Calculated properties

Formula	Symmetry	System	Functional	Remark	Result
lutetium tantalum germanide LuTa2Ge2	No. 139	-	MACE-MPA-0 (machine-learned potential)	-	lowest zone-center optical phonon frequency (negative if imaginary) 38.53 1/cm
Cd5SSe2Te2	No. 107	-	HSE12	-	calculated band gap 0.00 eV
tin zirconium chloride SnZrCl6	No. 148	-0.8% [0001] uniaxial strain	DFT (LDA)	-	lowest zone-center optical phonon frequency (negative if imaginary) 52.83 1/cm
scandium chromium gold carbide Sc2CrAuC	No. 123	at a pressure of 4 GPa	BLYP	-	net magnetization 0.41 μB/atom
indium aluminum nitride InAl3N4	No. 156	-	GLLB-SC	-	calculated smallest direct gap 2.648 eV
manganese scandium oxide MnSc2O	No. 160	-	SevenNet-l3i5 (machine-learned potential)	doubtful: it relaxed to a cell whose proportions differ from the given one's by over 8%	compression modulus 172 GPa
NbRu2CN2	Amm2	-	SevenNet-0 (machine-learned potential)	without LO-TO splitting	highest phonon wavenumber at q = 0 (without LO–TO splitting) 540 1/cm
AgBaNaS3SnTe	No. 1	-	DFT (r2SCAN)	-	ρ_calc 4.523 g cm⁻³; mean nearest-neighbour distance 2.609 angstrom; lattice parameter a 6.470 angstrom; b-axis length 6.528 angstrom; length of lattice vector c 6.762 angstrom; average bond length from S to its 3 closest atoms 2.622 angstrom